Computed values

According to r2SCAN+U+rVV10 shifted to the HSE06 gap, monoclinic C5H6MnN2O6 in P21/c has a direct absorption onset at α = 1 μm⁻¹ of 4.05 eV, a calculated blueshift of the absorption onset from the bandgap of 0.03 eV, a direct absorption onset at α = 10 μm⁻¹ of 5.19 eV, a coefficient of direct absorption for 589 nm light of 0.00 per μm and a theoretical maximum power conversion efficiency of a 0.5 μm thick solar cell from direct absorption of 0.0 %.